Calculated properties

[PBEsol ΔSCF on r²SCAN+rVV10 geometries] α-cristobalite SiO2(101) with OSiMe3 and OH coverages of 2.4 and 2.4 nm⁻², O atom (bonded to O and Si of the surface; accepting an H bond from O) of adsorbed atomic O, coverage 0.61 per nm² (remark: its lab check passed, but had no case like this; one of several forms of this termination; at best metastable, as a reacted form is lower; a bond of the surface opens; less sure, as electrons probably drifted into a level that the hole pulls down): O 1s core-electron binding energy (CEBE) from the adsorbate-free substrate's vacuum level on a scale anchored to one measured line = 538.30 eV, ΔBE(O 1s) vs. the substrate peak = 1.08 eV